First-principles data

1. C6H3FeN2O5 (#15): r2SCAN+rVV10 shifted to the HSE06 gap theoretical onset above band gap 0.03 eV, onset of direct absorption at 10 per μm 3.91 eV, direct absorption at 589 nm 0.00 per μm, efficiency of an ideal solar cell 0.5 μm thick by direct absorption 8.8 %
2. AgS3SbSr (#11): r2SCAN shifted to the HSE06 gap theoretical onset above band gap 0.56 eV, onset of direct absorption at 10 per μm 2.74 eV, direct absorption at 589 nm 1.4 per μm, efficiency of an ideal solar cell 0.5 μm thick by direct absorption 17.4 %
3. BaLaO6RuZn (#82): r2SCAN shifted to the HSE06 gap theoretical onset above band gap 0.18 eV, onset of direct absorption at 10 per μm 3.02 eV, direct absorption at 589 nm 0.00 per μm, efficiency of an ideal solar cell 0.5 μm thick by direct absorption 6.9 %
4. Ac4PdO7 (C2/m): r2SCAN shifted to the HSE06 gap theoretical onset above band gap 0.36 eV, onset of direct absorption at 10 per μm 3.56 eV, direct absorption at 589 nm 0.00 per μm, efficiency of an ideal solar cell 0.5 μm thick by direct absorption 9.4 %